{"compound": "V4CoP", "space_group": "P4/mcc", "method": "GGA-PBE", "energy of formation [eV per atom]": -0.39}
{"compound": "Bi5SbSe6", "space_group": "P3m1", "method": "optB86b-vdW", "remark": "doubtful: it includes the strain energy of another functional's geometry", "energy of formation [eV per atom]": -0.30}